monoclinic tristrontium tungstate [C2/m, No. 12], +1% (010) biaxial strain by r2SCAN0 → calculated smallest direct gap 5.656 eV
Rb2CuAgHfTe4 [C222], at 2 GPa by HSE06 → longest distance from Te to its first shell of neighbours 2.796 Å, change in volume -7.933 %